Calculated properties

1. Nb4Co5Sb5 (niobium cobalt antimonide) (I-4), neutral cobalt antisite on the antimony site (9-fold site), 28-atom cell: r²SCAN mean outward shift of the defect site's first shell of neighbours -0.063 Å, largest shift of a host atom 0.196 Å